PW91 gives AgPb3 [Pm-3m] (remark: doubtful: it includes the strain energy of another functional's geometry) an alloy formation energy referenced to the Fm-3m phases of lead and silver of 86.85 meV atom⁻¹.
TPSS predicts that tetragonal Ag1 Pb1 [P4/mmm] (remark: doubtful: the cell and its end members may not have kept one structure) has an alloy formation energy referenced to the Fm-3m phases of lead and silver of 110.1 meV atom⁻¹.